First-principles data

Crystal; Space group; Theory; Bulk modulus [GPa]
monoclinic C4H6CuN8; P21/c, monoclinic; r2SCAN+rVV10; 18
stillwellite-type strontium borophosphate; -; DFT (r2SCAN); 98